First-principles data

[r²SCAN] Sr-Zr co-doped wurtzite GaN with 25% Sr and 25% Zr on the cation sites, stress-free, one quasi-random Ga24Sr12Zr12N48 cell (remark: not checked against measurements): open-circuit LA velocity along c, vL^D = 5.51 km/s
[r²SCAN] wurtzite AlN with Lu on 8.33% of the cation sites, (0001) film at -3% biaxial strain, one quasi-random Al44Lu4N48 cell (remark: not checked against measurements): open-circuit LA velocity along c, vL^D = 9.95 km/s
[r²SCAN] Ca-Zr co-doped wurtzite AlN with 8.33% Ca and 8.33% Zr on the cation sites, (0001) film at 0% biaxial strain, one quasi-random Al40Ca4Zr4N48 cell (remark: not checked against measurements): open-circuit LA velocity along c, vL^D = 9.52 km/s
[r²SCAN] Zn-Ta co-doped wurtzite GaN with 33.3% Zn and 16.7% Ta on the cation sites, stress-free, one quasi-random Ga24Zn16Ta8N48 cell (remark: not checked against measurements): open-circuit LA velocity along c, vL^D = 6.17 km/s
[r²SCAN+rVV10] wurtzite ZnO with Be on 25% of the cation sites, (0001) film at +2% biaxial strain, one quasi-random Zn36Be12O48 cell (remark: not checked against measurements): open-circuit LA velocity along c, vL^D = 6.78 km/s
[LDA] wz-Al0.67Sc0.33N with a cation-site Y concentration of 16.7%, (0001) film at -3% biaxial strain, one quasi-random Al24Sc16Y8N48 cell (remark: not checked against measurements): open-circuit LA velocity along c, vL^D = 7.83 km/s
[LDA] wurtzite AlN with La on 16.7% of the cation sites, (0001) film at +3% biaxial strain, one quasi-random Al40La8N48 cell (remark: not checked against measurements): open-circuit LA velocity along c, vL^D = 8.22 km/s
[GGA-PBEsol] wurtzite AlN with Zn on 12.5% of the cation sites and Si on 12.5% of the cation sites, stress-free, one quasi-random Al36Zn6Si6N48 cell: open-circuit LA velocity along c, vL^D = 10.15 km/s